First-principles data

Crystal; System; Method; Remark; Result
amorphous In-Ga oxide (In:Ga = 3:1); In atom (bonded to 6 O at 2.11 to 2.28 Å), defect-free, quenched sample 5; LAK on r²SCAN geometries; "such values missed their lab check, which had only other elements; a learned potential made the glass; the sign means little, as η is near 1"; ¹¹⁵In nuclear quadrupole coupling constant (C_Q) -178 MHz
a-In-Zn-O (cation ratio In:Zn = 1:3); "In atom (bonded to 6 O; 3.59 Å from the defect) at interstitial H (charge -1; as H on metal; nearest metals Zn at 1.6 Å, In at 1.9 Å, Zn at 2.4 Å, Zn at 3.1 Å and Zn at 3.4 Å)"; HSE06 on r²SCAN geometries; "such values missed their lab check, which had only other elements; a learned potential made the glass; usually not the lowest form at this charge"; ¹¹⁵In nuclear quadrupole coupling constant (C_Q) 83 MHz
a-In-Ga-O (cation ratio In:Ga = 1:1); "In atom (with a share of the trapped electrons; neighbours O at 2.14, 2.22, 2.23, 2.25 and 2.42 Å; nearest metal Ga at 2.64 Å; 2.36 Å from the defect) at an O vacancy holding one H (charge -1; as H on metal; the missing O was bonded to 3 In and 1 Ga; nearest metals Ga at 1.5 Å, In at 2.4 Å, In at 2.4 Å, In at 2.5 Å and Ga at 3.6 Å)"; LAK on r²SCAN geometries; "such values missed their lab check, which had only other elements; a learned potential made the glass; it may ionize in a larger cell; metals trap two of the electrons, and in HSE06 such forms are almost never as stable as charge +1; the sign means little, as η is near 1"; "¹¹⁵In nuclear quadrupole coupling constant (C_Q) -367 MHz; asymmetry ηQ of the quadrupole coupling tensor 0.91"
amorphous In-Zn oxide (In:Zn = 5:1); "In atom (bonded to 6 O; 3.65 Å from the defect) at an O vacancy holding two H (charge 0; as two H on metals; the missing O was bonded to 3 In; nearest metals In at 1.8 Å, In at 2.3 Å, In at 2.4 Å, In at 3.1 Å and In at 3.3 Å)"; HSE06 on r²SCAN geometries; "such values missed their lab check, which had only other elements; a learned potential made the glass"; ¹¹⁵In nuclear quadrupole coupling constant (C_Q) 206 MHz
amorphous In-Ga-Zn oxide (In:Ga:Zn = 3:2:1); In atom (bonded to 6 O at 2.11 to 2.28 Å) (the higher in coupling of 2 such), defect-free, quenched sample 5; LAK on r²SCAN geometries; "such values missed their lab check, which had only other elements; a learned potential made the glass"; ¹¹⁵In nuclear quadrupole coupling constant (C_Q) 172 MHz
a-In-Ga-O (cation ratio In:Ga = 1:2); "In atom (with a share of the trapped electrons; neighbours O at 2.09, 2.13, 2.17 and 2.32 Å; nearest metal Ga at 2.59 Å; 1.65 Å from the defect) at an O vacancy (charge 0; the missing O was bonded to 3 In and 1 Ga; nearest metals In at 1.7 Å, Ga at 2.1 Å, In at 2.3 Å, In at 2.4 Å and Ga at 3.0 Å)"; HSE06 on r²SCAN geometries; "such values missed their lab check, which had only other elements; a learned potential made the glass"; "¹¹⁵In nuclear quadrupole coupling constant (C_Q) -259 MHz; asymmetry ηQ of the quadrupole coupling tensor 0.41"
a-In-Zn-O (cation ratio In:Zn = 2:1); "In atom (bonded to 5 O; 3.43 Å from the defect) at an O vacancy holding one H (charge -1; as H on metal; the missing O was bonded to 2 In and 1 Zn; nearest metals In at 1.4 Å, In at 2.0 Å, Zn at 3.1 Å, Zn at 3.2 Å and In at 3.7 Å)"; r2SCAN; "such values missed their lab check, which had only other elements; a learned potential made the glass; metals trap two of the electrons, and in HSE06 such forms are almost never as stable as charge +1; includes a lasting rearrangement of the glass; the sign means little, as η is near 1"; "¹¹⁵In nuclear quadrupole coupling constant (C_Q) -208 MHz; asymmetry ηQ of the quadrupole coupling tensor 0.94"
a-In-Ga-O (cation ratio In:Ga = 2:1); "In atom (bonded to 6 O; 2.77 Å from the defect) at interstitial H (charge +1; as a hydroxyl; nearest metals In at 2.5 Å, In at 2.6 Å, In at 2.8 Å, Ga at 2.8 Å and In at 3.1 Å)"; HSE06 on r²SCAN geometries; "such values missed their lab check, which had only other elements; a learned potential made the glass"; ¹¹⁵In nuclear quadrupole coupling constant (C_Q) 37 MHz
amorphous In-Ga-Zn oxide (In:Ga:Zn = 2:1:1); "In atom (bonded to 5 O and 1 H; to 6 O without the defect; 1.91 Å from the defect) at interstitial H (charge -1; as H on metal; nearest metals In at 1.8 Å, In at 1.9 Å, Zn at 2.7 Å, Zn at 3.0 Å and In at 3.2 Å)"; LAK on r²SCAN geometries; "such values missed their lab check, which had only other elements; a learned potential made the glass; usually not the lowest form at this charge"; ¹¹⁵In nuclear quadrupole coupling constant (C_Q) -143 MHz
amorphous multicomponent oxide with In, Ga and Zn cations in a mole ratio of 10:1:1; "In atom (bonded to 6 O; 3.75 Å from the defect) at an O vacancy holding one H (charge +1; as H on metal; the missing O was bonded to 2 Ga and 1 Zn; nearest metals Ga at 1.8 Å, Zn at 1.9 Å, Ga at 2.8 Å, Ga at 3.2 Å and In at 3.5 Å)"; LAK on r²SCAN geometries; "such values missed their lab check, which had only other elements; a learned potential made the glass; the sign means little, as η is near 1"; ¹¹⁵In nuclear quadrupole coupling constant (C_Q) -98 MHz
a-In-Zn-O (cation ratio In:Zn = 1:2); "In atom (bonded to 6 O; 3.69 Å from the defect) at an O vacancy holding two H (charge 0; as two H on metals; the missing O was bonded to 2 In and 2 Zn; nearest metals In at 2.1 Å, Zn at 2.2 Å, Zn at 2.4 Å, In at 2.8 Å and Zn at 3.0 Å)"; LAK on r²SCAN geometries; "such values missed their lab check, which had only other elements; a learned potential made the glass; includes a lasting rearrangement of the glass; the sign means little, as η is near 1"; ¹¹⁵In nuclear quadrupole coupling constant (C_Q) 193 MHz
amorphous In-Ga-Zn oxide (In:Ga:Zn = 4:1:1); "In atom (bonded to 5 O and 1 H; to 5 O without the defect; 2.09 Å from the defect) at interstitial H (charge -1; as H on metal; nearest metals In at 1.8 Å, In at 2.1 Å, Zn at 3.0 Å, In at 3.1 Å and In at 3.4 Å)"; LAK on r²SCAN geometries; "such values missed their lab check, which had only other elements; a learned potential made the glass; usually not the lowest form at this charge"; ¹¹⁵In nuclear quadrupole coupling constant (C_Q) -352 MHz
In₂O₃ (amorphous); In atom (bonded to 7 O at 2.10 to 2.38 Å), non-defective cell, melt-quench realization 6; r²SCAN with semicore states; "such values missed their lab check, which had only other elements; a learned potential made the glass"; ¹¹⁵In nuclear quadrupole coupling constant (C_Q) 161 MHz
a-InGaZnO₄ cooled at a rate of 270 × 10¹² K/s; "In atom (bonded to 5 O; 3.63 Å from the defect) at an O vacancy with one H 2.3 Å away (charge -1; as H on metal; the missing O was bonded to 2 In and 2 Zn; the metals nearest to the vacant site are Zn at 1.6 Å, In at 1.8 Å, Zn at 1.9 Å, In at 2.3 Å and Ga at 3.4 Å)"; r2SCAN; "such values missed their lab check, which had only other elements; a learned potential made the glass; it may ionize in a larger cell; metals trap two of the electrons, and in HSE06 such forms are almost never as stable as charge +1"; "¹¹⁵In nuclear quadrupole coupling constant (C_Q) -233 MHz; asymmetry ηQ of the quadrupole coupling tensor 0.68"
amorphous multicomponent oxide with In, Ga and Zn cations in a mole ratio of 5:1:6; "In atom (bonded to 6 O; 2.66 Å from the defect) at an O vacancy with one H 3.7 Å away (charge -1; as H on metal; the missing O was bonded to 2 In and 2 Zn; the metals nearest to the vacant site are Zn at 1.8 Å, In at 2.0 Å, Zn at 2.3 Å, In at 2.7 Å and In at 3.4 Å)"; r2SCAN; "such values missed their lab check, which had only other elements; a learned potential made the glass; it may ionize in a larger cell; metals trap two of the electrons, and in HSE06 such forms are almost never as stable as charge +1"; "¹¹⁵In nuclear quadrupole coupling constant (C_Q) 226 MHz; asymmetry ηQ of the quadrupole coupling tensor 0.77"
amorphous multicomponent oxide with In, Ga and Zn cations in a mole ratio of 3:1:1; In atom (bonded to 5 O at 2.05 to 2.47 Å), non-defective cell, melt-quench realization 7; r²SCAN with semicore states; "such values missed their lab check, which had only other elements; a learned potential made the glass"; ¹¹⁵In nuclear quadrupole coupling constant (C_Q) -359 MHz
amorphous In-Ga-Zn oxide (In:Ga:Zn = 2:1:2); "In atom (neighbours O at 2.03, 2.07, 2.08 and 2.13 Å; nearest metal In at 3.08 Å; 2.61 Å from the defect) at an O vacancy (charge +2; the missing O was bonded to 1 In and 3 Zn; nearest metals Zn at 1.9 Å, Zn at 2.4 Å, Zn at 2.4 Å, In at 2.6 Å and Zn at 3.1 Å)"; HSE06 on r²SCAN geometries; "such values missed their lab check, which had only other elements; a learned potential made the glass"; "¹¹⁵In nuclear quadrupole coupling constant (C_Q) 420 MHz; asymmetry ηQ of the quadrupole coupling tensor 0.48"
amorphous multicomponent oxide with In, Ga and Zn cations in a mole ratio of 1:1:2; In atom (bonded to 6 O at 2.07 to 2.44 Å), non-defective cell, melt-quench realization 7; r²SCAN with semicore states; "such values missed their lab check, which had only other elements; a learned potential made the glass"; ¹¹⁵In nuclear quadrupole coupling constant (C_Q) 265 MHz
amorphous multicomponent oxide with In, Ga and Zn cations in a mole ratio of 1:2:1; In atom (bonded to 5 O at 2.01 to 2.19 Å), non-defective cell, melt-quench realization 5; r²SCAN with semicore states; "such values missed their lab check, which had only other elements; a learned potential made the glass"; ¹¹⁵In nuclear quadrupole coupling constant (C_Q) 259 MHz
amorphous multicomponent oxide with In, Ga and Zn cations in a mole ratio of 1:1:4; "In atom (bonded to 4 O; 3.63 Å from the defect) at an O vacancy (charge +2; the missing O was bonded to 1 In, 1 Ga and 2 Zn; nearest metals Zn at 2.6 Å, In at 2.6 Å, Ga at 2.7 Å, Zn at 2.8 Å and Ga at 3.2 Å)"; HSE06 on r²SCAN geometries; "such values missed their lab check, which had only other elements; a learned potential made the glass"; ¹¹⁵In nuclear quadrupole coupling constant (C_Q) 251 MHz
amorphous multicomponent oxide with In, Ga and Zn cations in a mole ratio of 2:1:3; In atom (bonded to 6 O at 2.12 to 2.32 Å), non-defective cell, melt-quench realization 7; LAK on r²SCAN geometries; "such values missed their lab check, which had only other elements; a learned potential made the glass"; ¹¹⁵In nuclear quadrupole coupling constant (C_Q) 81 MHz
a-In-Ga-O (cation ratio In:Ga = 1:5); "In atom (bonded to 5 O and 1 H; to 5 O without the defect; 2.01 Å from the defect) at an O vacancy holding one H (charge -1; as H on metal; the missing O was bonded to 1 In and 2 Ga; nearest metals Ga at 1.6 Å, In at 1.7 Å, Ga at 2.2 Å, Ga at 3.3 Å and In at 3.4 Å)"; HSE06 on r²SCAN geometries; "such values missed their lab check, which had only other elements; a learned potential made the glass; metals trap two of the electrons, and in HSE06 such forms are almost never as stable as charge +1; includes a lasting rearrangement of the glass"; ¹¹⁵In nuclear quadrupole coupling constant (C_Q) 63 MHz
amorphous In-Ga-Zn oxide (In:Ga:Zn = 1:4:1); "In atom (bonded to 6 O; 3.61 Å from the defect) at an O vacancy (charge +2; the missing O was bonded to 3 Ga; nearest metals Ga at 1.6 Å, Ga at 2.3 Å, Ga at 3.0 Å, Ga at 3.2 Å and Ga at 3.3 Å)"; r2SCAN; "such values missed their lab check, which had only other elements; a learned potential made the glass; includes a lasting rearrangement of the glass; the sign means little, as η is near 1"; "¹¹⁵In nuclear quadrupole coupling constant (C_Q) 114 MHz; asymmetry ηQ of the quadrupole coupling tensor 0.99"